Calculated properties

Ge2N4Si in Cc, -1% uniaxial deformation along [010] by DFT (PBEsol) (remark: without LO-TO splitting) → maximum zone-center phonon frequency (no LO-TO splitting) 891 1/cm
I6KNa2Sb in P4/m by DFT (PBE) (remark: without LO-TO splitting) → maximum zone-center phonon frequency (no LO-TO splitting) 235 1/cm